According to DFT (r2SCAN), Ra2SrPuO6 [P21/c] has an electron density-of-states effective mass of 32 m_e, an effective density of states for electrons at T = 300 K of 4.5e+21 cm⁻³, a gap to the next-higher conduction band in the same spin channel of 0.00 eV, a hole effective mass of 8.1 m_e, a mh* (DOS) of 6.9 m_e and an effective valence band density of states (300 K) of 4.5e+20 cm⁻³.

At the DFT (r2SCAN) level, Sc4Ir2Ga [R-3m] shows a wavelength of the dip in reflectivity of 420 nm and a reflectance at the dip of 38 %.

At the r2SCAN + spin-orbit coupling level, C9H11Cl3N2O3 [P-1] shows an energy separation of the spin-split valence bands of 0.00 meV, a valence-band linear Rashba/Dresselhaus spin-splitting coefficient of 0.00 eV Å, a conduction-band spin splitting of 0.00 meV and a spin-splitting coefficient αCB of 0.00 eV Å.

At the r2SCAN+rVV10 level, Ba3Au3As2 [Cmcm] shows an arsenic 4p occupation number per atom of 4.5 and a centre of gravity of the occupied As 4p states with respect to the Fermi energy of -2.33 eV.

According to r2SCAN+U+rVV10, MnSiF6·6H2O [P-3] has an E_above_hull of 0.0 meV/atom and a density of 2.01 g/cm3. In experiments on MnSiF6(H2O)6 (phase not stated), the density is 1.903 g/cm³ (hexagonal).

At the DFT (r2SCAN) level, Mg2In3Ga4 [P-1] shows a hyperbolic window width of 0.00 eV and an interband ε2 averaged over 800–2500 nm of 88.

According to DFT (r2SCAN), double perovskite Sr2TmRuO6 has a Curie-Weiss temperature ΘCW (4f moments not included) of -225 K.

At the r2SCAN+rVV10 level, K2PuSnBr8 [P2/m] shows a spacing between the uppermost valence band and the next one of like spin of 0.00 eV.